Calculated properties

DFT (r2SCAN) run on ZnAu5 (P4/mmm, no. 123) finished: enthalpy of formation = -0.08 eV atom⁻¹
r²SCAN+rVV10 run on CaTlI3 (Cmcm, no. 63) finished: enthalpy of formation = -1.41 eV atom⁻¹
DFT (r2SCAN) run on RuTa5 (P4/mmm, no. 123) finished: enthalpy of formation = -0.21 eV atom⁻¹
r²SCAN+rVV10 run on KCuOsCl6 (C2) finished: enthalpy of formation = -1.03 eV atom⁻¹
r²SCAN+rVV10 run on C12H14BrCuN2 (P-1, no. 2) finished: enthalpy of formation = -0.08 eV atom⁻¹
DFT (r2SCAN) run on AlZn3Sr2 (P-6m2, no. 187) finished: enthalpy of formation = -0.25 eV atom⁻¹
DFT (r2SCAN) run on Mo3Ti (P21/m, no. 11) finished: enthalpy of formation = -0.14 eV atom⁻¹
DFT (r2SCAN) run on AlPdTi2 (P4/mmm, no. 123) finished: enthalpy of formation = -0.54 eV atom⁻¹
r²SCAN+rVV10 run on TmPm2K3Te6 (C2/m, no. 12) finished: enthalpy of formation = -1.66 eV atom⁻¹
DFT (r2SCAN) run on BeCaNaF5 (C2/c, no. 15) finished: enthalpy of formation = -3.62 eV atom⁻¹
r²SCAN+rVV10 run on Rb3YAc2S6 (C2/m) finished: enthalpy of formation = -2.17 eV atom⁻¹
r²SCAN+rVV10 run on BaO (Pm-3n, no. 223) finished: enthalpy of formation = -2.60 eV atom⁻¹ [experiment: BaO (Fm-3m): formation enthalpy = -548 kJ/mol, or -2.84 eV/atom (298.15 K)]
r²SCAN+rVV10 run on CdAgNaSe2 (P3m1, no. 156) finished: enthalpy of formation = -0.72 eV atom⁻¹
DFT (r2SCAN) run on Sn4PtPd3Ca2 (P-4m2, no. 115) finished: enthalpy of formation = -0.72 eV atom⁻¹
DFT (r2SCAN) run on Tl2RuF6 (C2/m) finished: enthalpy of formation = -2.07 eV atom⁻¹
DFT (r2SCAN) run on InPt4La2Sb3 (P-4m2, no. 115) finished: enthalpy of formation = -1.00 eV atom⁻¹
r²SCAN+rVV10 run on K3PoS2 (P-62m, no. 189) finished: enthalpy of formation = -0.98 eV atom⁻¹
DFT (r2SCAN) run on Ga2Zn2LaCa (P-3m1, no. 164) finished: enthalpy of formation = -0.56 eV atom⁻¹
DFT (r2SCAN) run on Zn2Ni3Sb (P-3m1, no. 164) finished: enthalpy of formation = -0.15 eV atom⁻¹
DFT (r2SCAN) run on TaIrB (Pmma) finished: enthalpy of formation = -0.68 eV atom⁻¹
r²SCAN+rVV10 run on ScCe2Cs2S6 (C2/m, no. 12) finished: enthalpy of formation = -2.06 eV atom⁻¹
DFT (r2SCAN) run on FeY2Si4 (Amm2, no. 38) finished: enthalpy of formation = -0.57 eV atom⁻¹
DFT (r2SCAN) run on Ag2PO4 (Fddd, no. 70) finished: enthalpy of formation = -1.33 eV atom⁻¹
DFT (r2SCAN) run on CuS (P63mc, no. 186) finished: enthalpy of formation = -0.26 eV atom⁻¹ [experiment: CuS (hexagonal, P63/mmc): formation enthalpy = -53 kJ/mol]